First-principles data

cubic Ni (Fm-3m), [110]–[001] shear strain: +1.5%
functional: ADP (force field)
strain energy per atom: 0.992 meV/atom
stress in shear: 1.944 GPa

monoclinic Pt4SSe4Te3 (Pm)
functional: r²SCAN+D3(BJ)
formation energy per atom: -0.4 eV per atom